compound  symmetry  case  functional  remark  result
Heusler ZrAu2In  Fm-3m  Pt substituting for Au, 1 in 16  SCAN+rVV10  -  DOS near E$_F$ (about ±0.4 eV) 0.287 states/eV per atom
Pd$_7$B$_3$  P6$_3$mc, No. 186  -  r2SCAN meta-GGA  -  DOS near E$_F$ (about ±0.4 eV) 0.324 states/eV per atom
LaAu$_2$GaSn  P4/nmm, No. 129  (100) face, film 9.1 angstroms in thickness  HISS+SOC  doubtful: it includes the strain energy of another functional's geometry  E$_{surf}$ 1.11 J/m2
PdCo3SiGe3  Cm  -  GAM  doubtful: it includes the strain energy of another functional's geometry  heat of formation -0.15 eV atom⁻¹
ZrSnS$_4$  P2$_1$, No. 4  Sc$_{\mathrm{Zr}}$ defect, 1-in-4 replacement  mBJ  -  computed largest energy gap near the Fermi level 1.247 eV; computed highest occupied to lowest unoccupied eigenvalue gap 0.000 eV
In$_4$NP$_2$As  Pmm2, No. 25  Sb$_{\mathrm{N}}$ defect, 1-in-4 replacement  DFT-LDA  -  DOS near E$_F$ (about ±0.4 eV) 0.077 states/eV per atom
Ba2Sr2Ca3  R-3m  neutral Sr-on-Ca antisite (next to 2 Ba and 6 Sr), 28-atom cell, from the pure elements  optB88-vdW  doubtful: it includes the strain energy of another functional's geometry  formation enthalpy -0.05 eV
Fe$_5$MnCoNi$_5$  Cm, No. 8  -  HSE06 hybrid DFT  -  DOS near E$_F$ (about ±0.4 eV) 0.287 states/eV per atom; spin polarization around the Fermi energy -28.40 %; maximum spin magnetic moment on a single atom 3.758 Bohr magnetons
Mg$_7$InSn$_2$  I4/mmm, No. 139  (100) face, film 7.2 angstroms in thickness  GGA-PBEsol  -  DOS near E$_F$ (about ±0.2 eV) 0.323 states/eV per atom
Mg$_4$La$_5$Al  P4/mmm, No. 123  (110) face, film 5.5 angstroms in thickness  BLYP  -  DOS near E$_F$ (about ±0.2 eV) 1.599 states/eV per atom
Sr3Ca4Zn  P4/mmm  (110) surface, 5.5 Å film  GGA-PBEsol  -  E$_{surf}$ 0.46 J/m2
Cd$_4$ZnSeTe$_4$  I$\bar{4}$m2, No. 119  (100) face, film 4.5 angstroms in thickness  GGA-PBEsol  -  ionisation energy 5.35 eV
Zr$_2$NbRh  P4/mmm, No. 123  Ir$_{\mathrm{Rh}}$ defect, 1-in-8 replacement  r2SCAN+rVV10  -  DOS near E$_F$ (about ±0.4 eV) 0.931 states/eV per atom
Pb$_8$Sn$_2$Se$_5$Te$_5$  P1, No. 1  S$_{\mathrm{Se}}$ defect (site 3 of 5), 1-in-10 replacement  GGA-PBEsol  -  cell length a 4.407 Å; unit cell dimension b 7.633 Å; c 18.18 Å; mean dopant–neighbour distance over the 6 closest atoms 3.002 Å; relative variation of the volume per atom -0.416 %
AgAs2  P21/c  Cd substituting for Ag, 1 in 8  r2SCAN+SOC  -  substitutional energy 0.16 eV
monoclinic LaTaO4  P21/c  (001) surface, 7.6 Å film  GGA-PBEsol  -  ionisation energy 5.74 eV